DFT results

Compound  Space group  Theory  Calculated energy band gap of an isolated layer [eV]
AuAlTe$_2$ (gold aluminum telluride)  Ibam  DFT-HSE06  2.35